Computed values

With r2SCAN ΔSCF on r2SCAN+rVV10 geometries, we obtain for a C atom (in C6H5S; bonded to H and 2 C, and to 2 W of the surface) of reacted PhSH (split into C6H5S (on W) and H (on W)) on pristine tungsten (110) substrate (coverage 0.88 per nm²) (remark: its lab check passed, but had no case like this; other products may be lower) a C 1s BE (vs. EF, one-point calibration to experiment) of 284.62 eV.
With HSE06 ΔSCF on r2SCAN+rVV10 geometries, we obtain for a C atom (in C2H5; bonded to 2 H and C, and to Si of the surface) of reacted GaEt3 (split into C4H10ClGa (with Cl from the slab, with no bond to the surface) and C2H5 (on Si)) on Si(100)-(2×1) with the dangling bond of every dimer atom saturated by one Cl (coverage 0.85 per nm²) (remark: its lab check passed, but had no case like this; other products may be lower) a BE(C 1s) relative to E_vac of the surface prior to adsorption (single-line experimental calibration) of 289.24 eV.
Calculations on a C atom (in a molecule with no bond to the surface; bonded to H and 2 C; one of 4 alike) of intact adsorbed benzotriazole on non-crystalline SiO2 carrying 4.1 Si-CH3 terminations per nm² of surface (coverage 0.69 per nm²) with HSE06 ΔSCF on r2SCAN+rVV10 geometries (remark: its lab check passed, but had no case like this; one small patch, and a learned potential made the glass) yield a BE(C 1s) relative to E_vac of the surface prior to adsorption (single-line experimental calibration) of 289.34 eV.
With PBEsol ΔSCF on r2SCAN+rVV10 geometries, we obtain for a C atom (bonded to 2 H, N and C; one of 2 alike) of intact adsorbed SiMe3(NEt2) on pristine ruthenium (0001) substrate (coverage 0.99 per nm²) (remark: its lab check passed, but had no case like this) a C 1s BE (vs. EF, one-point calibration to experiment) of 285.63 eV.
With r2SCAN ΔSCF on r2SCAN+rVV10 geometries, we obtain for a C atom (bonded to H and 2 C, and to 3 Mo of the surface; one of 2 alike) of intact adsorbed RuCp2 on pristine molybdenum (110) substrate (coverage 0.89 per nm²) (remark: its lab check passed, but had no case like this; partly dissociated, with a bond stretched by over 18%) a C 1s BE (vs. EF, one-point calibration to experiment) of 284.59 eV.
Calculations on a C atom (bonded to 2 H, O and C) of intact adsorbed BuOH on hydroxylated m-HfO2(-111) with terminal and bridging OH coverages of 2.3 and 2.3 nm⁻² (coverage 0.76 per nm²) with PBEsol ΔSCF on r2SCAN+rVV10 geometries (remark: its lab check passed, but had no case like this) yield a BE(C 1s) relative to E_vac of the surface prior to adsorption (single-line experimental calibration) of 291.76 eV.
Calculations on a C atom (in C4H12NSi; bonded to 2 H, N and C; one of 2 alike) of reacted SiH3(NEt2) (split into C4H12NSi (on Co and Si) and H (on Co and Si)) on uncovered (111) face of CoSi2 with a terminal silicon–cobalt–silicon trilayer (coverage 0.91 per nm²) with PBEsol ΔSCF on r2SCAN+rVV10 geometries (remark: its lab check passed, but had no case like this; other products may be lower) yield a C 1s BE (vs. EF, one-point calibration to experiment) of 285.64 eV.
Calculations on a C atom (in C6H16HfN2; bonded to 2 H, N and C; C-N 1.45 Å, C-C 1.53 Å) of the adsorbed product of the step O-H* + O-Hf(NEtMe)3* → (O)2Hf(NEtMe)2* + HNEtMe (earlier: Hf(NEtMe)4 binds at O-H and loses NEtMe as HNEtMe) on α-Al2O3 (0001) (hydroxylated, bridging OH: 15.3 nm⁻²) (coverage 0.73 per nm²) with PBEsol ΔSCF on r2SCAN+rVV10 geometries (remark: its lab check passed, but had no case like this; the product may have lower forms) yield a BE(C 1s) relative to E_vac of the surface prior to adsorption (single-line experimental calibration) of 289.98 eV.
With HSE06 ΔSCF on r2SCAN+rVV10 geometries, we obtain for a C atom (bonded to 3 H and C; one of 2 alike) of intact adsorbed acetylacetone (enol) on clean (100)-oriented MgO surface (coverage 0.71 per nm²) (remark: at best metastable, as a reacted form is lower) a BE(C 1s) relative to E_vac of the surface prior to adsorption (single-line experimental calibration) of 290.54 eV.